Computed values

At the PBEsol level, TiRuRhAl (F-43m, cubic) shows a lowest q = 0 optical phonon frequency ν_opt (minus sign if imaginary) of 236.4 1/cm.
At the WC level, TiZnMg2 (P4/mmm, tetragonal) shows a lowest q = 0 optical phonon frequency ν_opt (minus sign if imaginary) of 155.9 1/cm.
At the SevenNet-l3i5 (machine-learned potential) level, TlICl6 (R-3m) shows a lowest q = 0 optical phonon frequency ν_opt (minus sign if imaginary) of -56.73 1/cm.
According to SevenNet-l3i5 (machine-learned potential), Al2HfVN4 (R3m, rhombohedral) has a lowest q = 0 optical phonon frequency ν_opt (minus sign if imaginary) of 110.6 1/cm.
According to MACE-MPA-0 (machine-learned potential), TiAg5 (P4/mmm, tetragonal) has a lowest q = 0 optical phonon frequency ν_opt (minus sign if imaginary) of 51.80 1/cm.
According to PET-MAD-S 1.6 (machine-learned potential), K2HfClBr5 (I4mm, tetragonal) has a lowest q = 0 optical phonon frequency ν_opt (minus sign if imaginary) of -39.05 1/cm.
At the PET-MAD-S 1.6 (machine-learned potential) level, Ba2Sr2SiGe (P-4m2, tetragonal) shows a lowest q = 0 optical phonon frequency ν_opt (minus sign if imaginary) of 35.97 1/cm.
At the SevenNet-l3i5 (machine-learned potential) level, MnFe2Co (I4/mmm) shows a lowest q = 0 optical phonon frequency ν_opt (minus sign if imaginary) of 158.9 1/cm.